Calculated properties

Fe₂Ru₃Ni₃ (Pmmm), under uniaxial strain of -2.4% in the [010] direction by DFT-PBEsol → magnetic moment 0.77 μB/atom
Mn₃Pt (P4̄m2) by DFT (LDA) → magnetic moment 0.00 μB/atom